r2SCAN on HSE06 geometries run on alpha-quartz silica, Mg-for-Si substitution next to a N-for-O substitution, charge 0, spin 1/2, about C1 symmetry, nucleus: O with 1 Si at 1.56 Å and 1 Mg at 1.85 Å, 2.85 Å from the atom with the most spin (remark: in a test radical the isotropic part was over 25% off the all-electron value) finished: a_iso(¹⁷O) = -4.46 MHz, anisotropic ¹⁷O hyperfine coupling constant b (A∥ = a + 2b) = -3.90 MHz
r2SCAN on HSE06 geometries run on monoclinic hafnia in P2₁/c, No. 14, Sn-for-Hf substitution next to a vacancy on the O sublattice, charge -1, spin 1/2, on the O site with 3 Hf at a mean 2.08 Å, about C1 symmetry, nucleus: O with 3 Hf at 2.08 to 2.14 Å, 2.89 Å from the atom with the most spin (remark: in a test radical the isotropic part was over 25% off the all-electron value) finished: a_iso(¹⁷O) = -19.9 MHz, anisotropic ¹⁷O hyperfine coupling constant b (A∥ = a + 2b) = -2.58 MHz